Mg₂ZnO₃ (P4₂/mmc, no. 131) was studied in DFT (r2SCAN), where its volume equals 14.4 Å³ per atom. Sn2Cd3SSe4 (Imm2) was studied in r2SCANh, where its theoretical smallest direct gap equals 2.651 eV. Ti₄AuCu (P4/mmm, no. 123) was studied in PET-OMat-S (machine-learned potential), where its volume equals 16.3 Å³ per atom. In3Tl3AlAs7 (R3m) was studied in DFT (r2SCAN), where its formation energy equals -0.21 eV per atom. HfTi₄VN₆ (P3m1, no. 156) was studied in DFT (r2SCAN), where its formation energy equals -1.78 eV per atom. Within HSEsol, ZrScFePd (I4/mmm, no. 139) is found to have a density of states within about 0.4 eV of the Fermi level of 0.538 states/eV per atom, a spin polarisation near the Fermi level of -0.75 % and a largest spin moment on one atom of 2.736 μB. V₂Ir₃Al (P4/mmm, no. 123) was studied in mBEEF, where its volume equals 13.3 Å³ per atom. Within hybrid DFT (HSE06), Sr₃Sb₂O₈ (R3̄m, no. 166) is found to have a mean electron effective mass of 0.40 electron masses. cubic KTaO₃ (P4mm symmetry prior to optimization) was studied in DFT (r2SCAN) (remark: doubtful: the cell's symmetry or starting geometry may have kept it from a lower structure), where its lowest optical phonon at the zone centre (negative if imaginary) equals -26.71 cm⁻¹. Within DFT (r2SCAN), YAgSSe (Cmm2, no. 35) (uniaxially strained by +2.25% along [010]) is found to have a volume of 23.4 Å³ per atom. In₂Al (C2/m, no. 12) was studied in PET-OMAD-S (machine-learned potential) (remark: without LO-TO splitting), where its highest zone-center phonon frequency equals 194 cm⁻¹. HfAu (P4/nmm, no. 129) was studied in hybrid DFT (HSE06) (remark: without LO-TO splitting), where its highest zone-center phonon frequency equals 165 cm⁻¹. RbKGaF₅ (Pmmm, no. 47) was studied in DFT (r2SCAN), where its mean electron effective mass equals 0.58 electron masses. Within DFT (r2SCAN), LiBa₄CuC₂O₁₀ (I4̄2m, no. 121) is found to have a volume of 14.1 Å³ per atom. Within DFT-PBEsol, PbMg₂H₆ (P4/mmm, no. 123) is found to have a hole mass (harmonic mean over directions) of 0.965 m_e, a shear modulus (Hill average) of 19.84 GPa, a Young's modulus (Hill average) of 51.89 GPa, an elastic constant C11 of 77.54 GPa and an elastic constant C12 of 15.98 GPa. Within rev-vdW-DF2, AsSeCl (P3m1, no. 156) is found to have a formation energy of -0.46 eV per atom.